rVV10 gives elemental fluorine in I4/m (at 1 GPa) a volume of 14 Å^3/atom.
PET-MAD-S 1.6 (machine-learned potential) gives antiperovskite Ca₃AuN (uniaxial strain ∥ [001]: +2.4%) a lowest zone-center optical phonon frequency (negative if imaginary) of 60.31 1/cm.
HSE06 gives MgTiPtCu in F-43m a calculated band-gap energy of 0.0 eV.
HSE06 gives Sc₂SbSe in P4/mmm (fixed Sc₂AsSe cell) a calculated band-gap energy of 0.0 eV.
HSE06 gives BaAuSeF in P4/nmm a ΔH_f of -2.1 eV per atom.
r²SCAN predicts that magnesium hexafluorogermanate in Fm-3m (remark: without LO-TO splitting) has a highest phonon wavenumber at q = 0 (without LO–TO splitting) of 705 1/cm.
r²SCAN gives Nb2CrZn in P4/mmm a lowest zone-center optical phonon frequency (negative if imaginary) of 123.5 1/cm.
PBEsol gives BaNiZnF6 in P312 a maximum site-projected spin moment of 1.674 μB.